Q: What does ωB97M-V//ωB97X-D3(BJ) give for gaseous H2Se (name: hydrogen selenide) (remark: not checked against measurements)?
A: The first adiabatic ionization energy is 9.74 eV.

Q: What does HSE06 give for interstitial H in a non-crystalline In-Ga-Zn mixed oxide (In:Ga:Zn = 2:3:1 by moles of metal) (174-atom model no. 5, EF = E_CBM, chemical potential from ½H2) (remark: a learned potential made the glass; the activation energy is too high, to judge by measurements)?
A: The sum of the lowest formation energy and the long-range migration barrier, charge +1 is 0.46 eV.

Q: What does RPBE give for ruthenium at a substitutional site complexed with a single vacancy in gold (in the energetically most favorable arrangement on its migration route) (remark: a rival form or path lies close; the same calculation in PBEsol missed its lab check)?
A: The algebraically smallest eigenvalue of Pij, the elastic dipole tensor (positive if the crystal expands) is -9.1 eV, the middle principal value of the elastic dipole tensor Pij (positive = expands the crystal) is -8.9 eV and the largest eigenvalue of the defect force-dipole tensor (positive when the defect expands the lattice) is -8.9 eV.

Q: What does r²SCAN give for HfO2 (P21/c) (baddeleyite structure, axes a < b < c, β = 100°, in tension along [101], other stresses relaxed)?
A: The lateral strain normal to both the tensile axis and [010] at 1% elongation is -0.2 %, the lateral strain normal to both the tensile axis and [010] at 2.5% elongation is -0.6 %, the lateral strain normal to both the tensile axis and [010] at 3.8% elongation is -0.8 %, the lateral strain normal to both the tensile axis and [010] at 4.4% elongation is -1.0 %, the lateral strain normal to both the tensile axis and [010] at 5% elongation is -1.2 % and the lateral strain normal to both the tensile axis and [010] at 5.6% elongation is -1.3 %.